DFT results

We ran r²SCAN on orthorhombic Ti2Pd3 [No. 63] and found that its energy of formation is -0.62 eV/atom.

When monoclinic Mg6WN8Se [No. 6] is calculated with HSE, the calculated band gap is 4.24 eV.

When Sc11Mg9Rh4 [Cmmm] is calculated with r²SCAN, the ratio of the second-greatest to the greatest of the three principal plasma energies is 0.80, the share of sunlight that a flat surface absorbs is 40 %, the transmittance of daylight through a film 200 nm thick is 0.00 %, the plasmonic quality −ε1/ε2 at 555 nm is 0.23, the reflectance at 555 nm is 53 % and the contrast of the reflectance between polarisations at 555 nm is 3 points.

We ran r²SCAN on orthorhombic NbWB3 [No. 63] and found that its density is 10.63 g/cm³, its energy above competing phases is -1 meV/atom, its cohesive energy is 7.20 eV/atom and its states at Fermi level is 0.31 per eV per atom.

When cryolite-type Na3GaF6 is calculated with r²SCAN, the shear modulus is 29 GPa and the Young's modulus is 74 GPa.

When the (120) surface of orthorhombic ZnSnN2 [Pna21] is calculated with r²SCAN+rVV10, the surface energy is 1.79 J/m2.

We ran r²SCAN on orthorhombic Pb2MgO5 [No. 63] and found that its lattice thermal conductivity along a at 300 K by the Boltzmann equation in r2SCAN is 5.58 W/(m K), its lattice thermal conductivity along b at 300 K by the Boltzmann equation in r2SCAN is 4.31 W/(m K), its lattice thermal conductivity along c at 300 K by the Boltzmann equation in r2SCAN is 6.07 W/(m K), its free path beyond which half of the heat is carried at 300 K by the Boltzmann equation in r2SCAN is 57.6 nm, its mean lattice thermal conductivity with one isotope of each element at 300 K by the Boltzmann equation in r2SCAN is 5.33 W/(m K) and its share of the heat-carrying phonons' scattering that is by four-phonon collisions at 300 K by the Boltzmann equation in r2SCAN is 14.1 %.

When monoclinic CsBi5S8 [No. 12] is calculated with a photodiode's simulation (drift-diffusion, with HSE06's gap and carriers and r²SCAN+rVV10's spectrum), the photodiode bandwidth is 1.08 GHz, the bandwidth-efficiency product is 0.61 GHz, the saturation current density is 877.0 A/cm² and the quantum efficiency at 850 nm is 56 %.